tetragonal Rh5NiAl4 (P4/mmm, No. 123), (110) surface plane, film thickness 8.4 Å
functional: HSE06
net spin moment: 0.19 Bohr magnetons per atom

monoclinic Fe2Pd5 (C2/c, No. 15)
functional: r2SCAN
net spin moment: 1.17 Bohr magnetons per atom